Formula; Space group; Functional; Result
Rb₂TlV₂F₇; I4/mmm; r²SCAN+U; "energy above hull (E_hull) 31 meV atom⁻¹; density ρ 5.22 g/cm³; E_form (SOC) -2.841 eV per atom"
α-VO(TeO₃); P2₁/c; r²SCAN+U; "mean net atomic charge of V from Bader analysis 2.19 e; mean net atomic charge of Te from Bader analysis 2.47 e; mean net atomic charge of O from Bader analysis -1.17 e"
Y₄NpP₅; Immm; DFT-r2SCAN; size of the spin moment per neptunium atom with spin-orbit interaction included 3.28 μ_B
Hf2Fe3Ru; P63/mmc; DFT-r2SCAN; average interband dielectric loss factor ε″ over the 800–2500 nm band 44